DFT results

| crystal | space group | functional | polaron mass for holes [mₑ] |
|---|---|---|---|
| tetragonal Bi2 Ca2 S1 Sr2 | I4/mmm, no. 139 | r²SCAN+rVV10 and r²SCAN | 0.55 |
| kesterite-type CZGS | - | r2SCAN | 0.91 |
| monoclinic B1 Cu1 S2 | P2_1, no. 4 | r2SCAN | 1.8 |
| orthorhombic Be1 Cd3 O4 | Pmn2_1, no. 31 | r2SCAN | 2.5 |